Calculations on BeCdHg2Te4 (I-4) with HSE06 yield a BeCd3Te4–BeHg3Te4 mixing energy (I-42m endmembers as reference) of 1.086 meV/atom.
With HSE06, we obtain for BeCd2HgTe4 (I-42m) a BeCd3Te4–BeHg3Te4 mixing energy (I-42m endmembers as reference) of 0.892 meV/atom.